Crystal	Space group	System	Functional	Calculated band gap [eV]
C2Si3	C2/m	-	HSE12s	0.0
ZnInAsS	R3m	-	r²SCAN	0.5
aluminium niobate	Cmmm	+1.5% uniaxial deformation along [100]	r²SCAN	1.8
YTiPt<sub>4</sub>Al<sub>2</sub>	P-6m2	-	GGA-PBEsol	0.0
YRhPtPd	Pmmm	in the ScRhPtPd lattice	HSE	0.0
nickel disilicide	Fm-3m	under biaxial strain of +2.25% in the (110) plane, other dimensions fixed	TPSS	0.0
Sr<sub>2</sub>NbO<sub>4</sub>	I4/mmm	-1% uniaxial deformation along [110]	PBEsol+DMFT	0.0
AuZn<sub>5</sub>	P-62m	-	BEEF-vdW	0.0